{"formula": "S substituting for Si at the (011) twin boundary in C54 TiSi2", "case": "substituting for Si 1.1 Å from the boundary plane, one solute atom per 1.13 nm², with a the shortest axis and c the longest", "xc": "r2SCAN", "remark": "not checked against measurements", "segregation energy from a substitutional site in bulk TiSi2 (negative if bound) [eV]": 0.20}